Simulation summary

Task: estimate the r2SCAN result for YZr2Ga6 in P6/mmm.
Answer: mean interband ε2 from 800 to 2500 nm 25